According to optB88-vdW//rev-vdW-DF2, the reaction Cu(dmap)2* → Cu(dmap)* + dmap* on Al-terminated θ-CuAl2(001) precovered with 3.8 CH3 per nm² (1.83 nm² cell, dmap: 1-dimethylamino-2-propoxide) (remark: the same calculation in rev-vdW-DF2 missed its lab check on clean surfaces' barriers; the saddle has no imaginary mode on a rigid slab; the surface itself rearranges; the layer rearranges into a higher form than its reference, and a lower one may exist; the search may have missed a lower arrangement of the layer; the clean surface was searched harder than the layer; the clean surface's value is doubtful) has a ΔΔE_TS (covered − clean, each vs. gas phase) of 0.03 eV. According to transition-state theory with Eckart tunneling on PBE0-D3(BJ)//ωB97X-D3(BJ) (ωB97X-V for some structures), the gas-phase protolysis Ru(acac)2(CO)2 + HCl → Ru(acac)Cl(CO)2 + Hacac (Hacac: acetylacetone (enol), acac: acetylacetonate) (remark: the same calculation in ωB97M-V missed its lab check on rates) has a log₁₀[k∞(100 °C)/(cm³ molec⁻¹ s⁻¹)] of -23.1, a log₁₀[k∞(200 °C)/(cm³ molec⁻¹ s⁻¹)] of -21.0, a log₁₀[k∞(300 °C)/(cm³ molec⁻¹ s⁻¹)] of -19.7 and a log₁₀[k∞(400 °C)/(cm³ molec⁻¹ s⁻¹)] of -18.7. According to DFT-r2SCAN, bulk SiGe (F-43m) in which Mg substitutes for 6.25% of the Si (N_Mg = 1.5×10²¹ cm⁻³) (long-range-ordered alloy, periodic impurities in the neutral charge state, lattice vectors from r2SCAN before doping, defect point group -43m) (remark: not checked against measurements; the moment in the relaxation may come from a coarse k-mesh) has a total magnetization per dopant atom of 0.86 μ_B. According to r²SCAN+rVV10, the reaction Mg(C5H5)2(g) → MgC5H5* + C5H5* (dissociative adsorption; MgC5H5 goes to the N atom and C5H5 to the Ga atom) at two top atoms that face each other across a trough (bare Ga and bare N) on adsorbate-free GaN(10-10) (1.32 nm² surface cell) has a change in zero-point energy from the separated reactants to the product of -0.01 eV. At the DFT-r2SCAN level, interstitial nickel diffusion in c-In₂O₃ (path: the lowest for long-range travel, charge +2) (remark: the supercell may bias an open shell's anisotropy; not checked against measurements) shows a migration energy Em at ΔV/V0 = -1.5% (hydrostatic) of 1.343 eV, a migration energy Em at ΔV/V0 = +1.5% (hydrostatic) of 1.128 eV, a diffusion barrier with -2% equibiaxial strain applied in the (001) plane (most favourable orientation) of 1.289 eV, a diffusion barrier with +2% equibiaxial strain applied in the (001) plane (most favourable orientation) of 1.011 eV, an activation energy for migration in the most favorable orientation, uniaxially stressed along [110] to -1% strain of 1.214 eV and an activation energy for migration in the most favorable orientation, uniaxially stressed along [110] to +1% strain of 1.180 eV. According to DFT-PBEsol, a freestanding 0.79 nm thick membrane with (0001) surface orientation, made of Co (P6₃/mmc) (4 atomic planes, ordered array of 9.6 O adatoms per nm² on the upper surface) has a density of states at the Fermi energy per conductor atom of 1.05 states/(eV atom). According to DFT-r2SCAN, Fe substituting for Cu at the unstable stacking fault for 1/2[1-10] slip on (110) in Cu (Fm-3m) has a net atomic charge of Fe from Bader analysis, site nearest the fault plane of 0.42 e, a d_min(Fe–X) at the site nearest the fault plane, X = any neighboring atom of 2.34 angstrom, a QTAIM charge of Fe at a site remote from the fault of 0.42 e, a nearest-neighbor distance of Fe far from the fault of 2.528 angstrom and a ΔV_rel at a site remote from the fault plane of 1.4 Å3. At the one-shot HSE06 on r²SCAN+rVV10 orbitals and geometries level, a free-standing (011) film of 8 cation layers cut from non-polar orthorhombic (Pbcn) Hf0.5Zr0.5O2 (indexed on a 4.9 × 5.7 × 5.2 Å cell, Hf and Zr in alternate planes, with 2 H2O taken up on each face per 38 Å² cell) (remark: this method missed its lab check; it may have no barrier to the lower form; sensitive to the arrangement of H; only metastable; the k-mesh can miss a band edge) shows an ionisation energy from the bulk band edge (face with the higher vacuum level) of 8.10 eV and an ionization energy from the bulk VBM at the surface with the lower vacuum level of 7.98 eV. At the PBEsol on HSE06 geometries level, S on C's site next to a vacancy of Si in 4H-SiC (P63mc) (4H polytype, charge +1, spin 3/2, on the hexagonal site of Si and the quasi-cubic site of C, about Cs symmetry, nucleus: S with 3 Si at 2.19 to 2.20 Å, part of the defect, 3.01 Å from the atom with the most spin) (remark: a state with opposed spins is lower; the ground state is unsure; the isotropic part lacks core polarization) shows an isotropic ³³S hyperfine constant of 26.5 MHz and a ³³S axial hyperfine coupling constant b (where A∥ = a + 2b) of 2.88 MHz. According to CCSD(T)//ωB97X-D3(BJ), the gas-phase dissociation Htriaz → (CH3)2CHNHNNC(CH3)2 + H (parent molecule: 1,3-diisopropyltriazene) (remark: not checked against measurements) has a BDE at 0 K of 3.34 eV. At the rev-vdW-DF2 level, the band of the Si-O stretch of OH bonded to Si (mixed with the motion of the slab's own bonds; the higher in wavenumber of 2 such; 2 modes per cell) at the reacting site after the step O-SiMe3* + SiCl4 → O-SiCl3* + SiMe3Cl (earlier: SiMe3(NMe2) binds at O-H and loses NMe2 as HNMe2) on hydroxylated α-cristobalite SiO₂(101) (single silanols, 4.9 OH/nm²) (cell area 1.6 nm²) (remark: such values missed their lab check in r2SCAN+rVV10; the product may have lower forms) shows an intensity-weighted band center in the harmonic approximation of 961 cm-1. According to r²SCAN+rVV10, the removal of one surface atom as RhI4(g) on rhodium (100) surface, bare before adsorption, with 13.9 × 10¹⁴ I atoms/cm² adsorbed (1.15 nm² surface cell) (remark: not checked against measurements; a rebuilt layer, which a real surface needn't reach; an upper bound; r2SCAN+rVV10's magnetism here may be an artefact) has a lowest removal energy found among the sites, with any ligands supplied by the surface of 2.03 eV.